IrPdCuAl (space group F4̄3m, cubic), +1% uniaxial strain along [110]
functional: HSE
remark: without LO-TO splitting
ω_max(Γ): 296 cm-1